| Compound | Space group | System | Functional | Result |
|---|---|---|---|---|
| ordered Ga0.5Al0.5P | R3m | - | SCAN | average volume per atom 20.3 Å³/atom |
| Bi2FeAlO6 | R3 | -0.75% (0001) biaxial strain | DFT (LDA) | total magnetic moment per atom 0.50 μB/atom |